PBEsol run on Mn₂FePtNi₈ (space group Cm) finished: enthalpy of formation = -0.1 eV per atom
rMS-RPBEl run on Sc₂Rh₅B₂Si (space group P4/mbm), substitutional aluminum on the boron site, 1 of 8 replaced finished: density of states N(E) averaged over approximately E_F ± 0.4 eV = 0.265 states/eV per atom
HSE06 run on Sr₃AlO₄H (space group I4/mcm), substitutional nitrogen on the oxygen site, 1 of 16 replaced (remark: doubtful) finished: calculated largest eigenvalue gap in the neighborhood of the Fermi level = 2.804 eV
PBEsol run on La₂Au₄Al₃Si (space group P4̄m2), neutral gold vacancy (site 1 of 3), 30-atom supercell, referenced to the pure elements finished: E_f = 2.0 eV